Task: estimate the r2SCAN meta-GGA result for GdIr2B2 in Fddd.
Answer: Ir–B nearest-neighbor distance 2.07 angstrom and Gd–B nearest-neighbor distance 2.98 angstrom

Task: estimate the r2SCAN meta-GGA result for Cs3LiSn4 in Cmcm.
Answer: minimum Sn–Sn interatomic distance 2.90 angstrom, Li–Sn nearest-neighbor distance 2.92 angstrom and Cs–Sn nearest-neighbor distance 3.85 angstrom

Q: What does r2SCAN+U give for Tl2FeVF6 in I4/mmm?
A: The Fe–F nearest-neighbor distance is 2.01 angstrom, the V–F nearest-neighbor distance is 2.10 angstrom and the Tl–F nearest-neighbor distance is 2.95 angstrom.

Q: What does r2SCAN meta-GGA give for Y2RhAl3 in P63/mmc?
A: The Rh–Al nearest-neighbor distance is 2.68 angstrom and the Y–Al nearest-neighbor distance is 3.13 angstrom.